Simulation summary

| crystal | system | functional | result |
|---|---|---|---|
| gaseous Rh(acac)(cod) | name: (acetylacetonato)(1,5-cyclooctadiene)rhodium | ωB97M-V without VV10//ωB97X-D3(BJ) | dipole moment 0.51 D |
| gaseous Ga(C4H10NO)(Me)2 (C4H10NO has SMILES CNCCC[O-]) | from the crystal with space group P21, 2 formula units per primitive cell | rev-vdW-DF2 | dipole moment 4.76 D; lowest harmonic wavenumber 51 cm-1; mean Ga-O bond length 1.863 Å; mean Ga-C bond length 1.977 Å; mean Ga-N bond length 2.168 Å |
| isolated Ir⁰–Tl⁰ atom pair | lowest electronic state found, positive if the Tl end is positive | scalar-relativistic r2SCAN | dipole moment (0.45 Å apart) 0.35 D; dipole moment (0.5 Å apart) 1.12 D; dipole moment (0.6 Å apart) 1.23 D; dipole moment (0.7 Å apart) 1.34 D; dipole moment (0.8 Å apart) 1.20 D; dipole moment (0.9 Å apart) 0.67 D |
| gaseous [Li(OMe)]2 | - | PBE0-D3(BJ) | dipole moment 0.01 D; HOMO energy -6.12 eV; theoretical HOMO-LUMO gap 5.64 eV; zero-point energy 223.2 kJ/mol; standard entropy at 298 K 377 J/(mol K); harmonic wavenumber of the strongest infrared band 1191 cm-1 |
| gaseous Cu4(hmds)2(C7H16N3)2 (C7H16N3 has SMILES CCN(CC)C(=[N-])N(C)C) | from the crystal with space group Pc, 2 formula units per primitive cell | rev-vdW-DF2 | dipole moment 0.12 D; mean Cu-N bond length 1.873 Å; mean bridged Cu-Cu distance 2.682 Å |
| gaseous MoHI2 | - | PBE0-D3(BJ) | dipole moment 1.54 D; HOMO energy -6.67 eV; theoretical HOMO-LUMO gap 2.85 eV; zero-point energy 18.1 kJ/mol; standard entropy at 298 K 367 J/(mol K); harmonic wavenumber of the strongest infrared band 1906 cm-1 |
| isolated Xe⁰–Cs⁰ atom pair | lowest electronic state found, positive if the Cs end is positive | scalar-relativistic r2SCAN | dipole moment (0.35 Å apart) -0.24 D; dipole moment (0.4 Å apart) 0.21 D; dipole moment (0.45 Å apart) 0.30 D; dipole moment (0.5 Å apart) -0.16 D; dipole moment (0.6 Å apart) 0.25 D; dipole moment (0.7 Å apart) -0.08 D |
| an isolated pair of neutral Nb and I atoms | lowest electronic state found, positive if the I end is positive | scalar-relativistic r2SCAN | dipole moment (0.35 Å apart) -1.34 D; dipole moment (0.4 Å apart) -2.73 D; dipole moment (0.45 Å apart) -3.49 D; dipole moment (0.5 Å apart) -3.78 D; dipole moment (0.6 Å apart) -3.91 D; dipole moment (0.7 Å apart) 2.36 D |
| gaseous MoO(SiH3)(OH)I2 | - | ωB97X-D3(BJ) | dipole moment 1.66 D |
| gaseous Sc(NH2)3 | - | PBE0-D3(BJ) | dipole moment 0.00 D; HOMO energy -6.69 eV; theoretical HOMO-LUMO gap 5.59 eV; zero-point energy 190.9 kJ/mol; standard entropy at 298 K 343 J/(mol K); harmonic wavenumber of the strongest infrared band 667 cm-1 |
| gaseous TaO(OiPr)3 | - | PBE0-D3(BJ) | dipole moment 0.64 D; HOMO energy -7.97 eV; theoretical HOMO-LUMO gap 7.73 eV; zero-point energy 782.4 kJ/mol; standard entropy at 298 K 595 J/(mol K); harmonic wavenumber of the strongest infrared band 1164 cm-1 |
| gaseous MoO2(NMe2)2 | name: bis(dimethylamido)dioxomolybdenum | ωB97M-V without VV10//ωB97X-D3(BJ) | dipole moment 4.61 D |
| gaseous [BF3]2 | - | PBE0-D3(BJ) | dipole moment 0.00 D; HOMO energy -12.37 eV; theoretical HOMO-LUMO gap 11.93 eV; zero-point energy 67.1 kJ/mol; standard entropy at 298 K 401 J/(mol K); harmonic wavenumber of the strongest infrared band 1462 cm-1 |
| gaseous IrH2(NH2)(CO)3 | - | ωB97X-D3(BJ) | dipole moment 1.64 D |
| gaseous AlCl(NMe2) | name: chloro(dimethylamido)aluminium | ωB97M-V without VV10//ωB97X-D3(BJ) | dipole moment 2.24 D |
| an isolated pair of neutral Mn and Fe atoms | lowest electronic state found, positive if the Fe end is positive | scalar-relativistic r2SCAN | dipole moment (1.8 Å apart) 0.29 D; dipole moment (2 Å apart) -0.07 D; dipole moment (2.2 Å apart) -0.22 D |
| gaseous W(C8H10NO)2O2 (C8H10NO has SMILES CC(C)([O-])c1ccccn1) | from the crystal with space group Pbca, 8 formula units per primitive cell | rev-vdW-DF2 | dipole moment 10.18 D; mean W-O bond length 1.855 Å; mean W-N bond length 2.383 Å |
| gaseous [La(iPr)3]2 | - | PBE0-D3(BJ) | dipole moment 0.60 D; HOMO energy -5.11 eV; theoretical HOMO-LUMO gap 4.73 eV; zero-point energy 1435.1 kJ/mol; standard entropy at 298 K 865 J/(mol K); harmonic wavenumber of the strongest infrared band 2986 cm-1 |
| gaseous HfMe(NMe2)2 | name: bis(dimethylamido)(methyl)hafnium | ωB97M-V without VV10//ωB97X-D3(BJ) | dipole moment 1.20 D |
| gaseous Hf(OEt)4 | name: tetraethoxohafnium | ωB97M-V without VV10//ωB97X-D3(BJ) | dipole moment 1.08 D |
| gaseous IrCl(CO)3 | - | PBE0-D3(BJ) | dipole moment 2.28 D; HOMO energy -7.77 eV; theoretical HOMO-LUMO gap 4.61 eV; zero-point energy 70.8 kJ/mol; standard entropy at 298 K 401 J/(mol K) |
| gaseous Hmmp | name: 1-methoxy-2-methyl-2-propanol | ωB97M-V without VV10//ωB97X-D3(BJ) | dipole moment 2.30 D; mean static electronic polarizability 11.2 Å³ |
| gaseous TaH4 | name: tantalum tetrahydride | ωB97M-V without VV10//ωB97X-D3(BJ) | dipole moment 0.00 D |
| gaseous GaMe2(tBu) | - | PBE0-D3(BJ) | dipole moment 0.15 D; HOMO energy -6.54 eV; theoretical HOMO-LUMO gap 5.94 eV; zero-point energy 502.2 kJ/mol; standard entropy at 298 K 460 J/(mol K); harmonic wavenumber of the strongest infrared band 2997 cm-1 |